Pb1 S2 Se2 Sn2 Zn1 (space group P2/m) by LAK → formation energy -0.43 eV per atom
Ba2 H5 Ir1 (space group I4mm) by LDA → theoretical energy band gap 0.28 eV
BeSe (beryllium selenide) (space group P4/nmm), under uniaxial strain of -1% in the [100] direction by rVV10 → energy difference ΔE with respect to the unstrained lattice 0.731 meV per atom, σ (uniaxial, tension positive) -1.222 GPa
Hf1 N4 Ta1 Ti2 (space group Cmmm) by rSCAN → density of states within about 0.2 eV of the Fermi energy 0.417 states/eV per atom
Cu2ZnSiSe4 (copper zinc silicon selenide) (space group I-42m), in the Cu2ZnGeSe4 lattice by GGA-PBEsol → ⟨d_NN⟩ 2.373 angstrom, mean bond length between the Si site and its 4 nearest neighbours 2.337 angstrom
Bi1 Ga2 In1 P2 (space group Cm) by PET-OMAD-S (machine-learned potential) → average volume per atom 25.0 Å^3/atom
Mg1 Pb3 S4 (space group C2/m) by HSE → theoretical lowest direct bandgap 1.793 eV
Cu2 Ge1 La2 Sn1 (space group P-6m2) by r²SCAN → product of resistivity and electron mean free path along the c direction 192.7 10⁻¹⁶ Ω m²